Calculated properties

| crystal | symmetry | case | theory | result |
|---|---|---|---|---|
| Nb3Mo3AlSn | R3 | (3-2-12) face | r2SCAN | specific surface energy 2.47 J m⁻² |
| Sc2SnTe | R-3m | - | Ziman's formula (on r2SCAN's electron-phonon coupling, with PBEsol's spin-orbit correction) | phonon-limited TCR at 300 K (r2SCAN, including any SOC correction) 0.368 % per K |
| Sr3Pd2P3 | P-62m | - | r2SCAN | formation energy -1.07 eV/atom |
| Ca2AlO4 | I4/mmm | (110) face | r2SCAN | specific surface energy 0.95 J m⁻² |
| C15 LaNi2 | Fd-3m | - | PBEsol | line resistivity at 8 nm linewidth and 300 K (square cross-section) 39.2 μΩ cm |
| La2B3C2 | Cmmm | - | r2SCAN | formation energy -0.46 eV/atom |
| NaPt3Be2 | P4/mmm | spin-orbit: if heavy | the bands' velocities (r2SCAN, with PBEsol's spin-orbit correction) | plasma frequency ωp (r²SCAN, with any spin-orbit correction) 6.34 eV |
| Hg2SiF5 | Cm | (021) face | r2SCAN+rVV10 | specific surface energy 0.19 J m⁻² |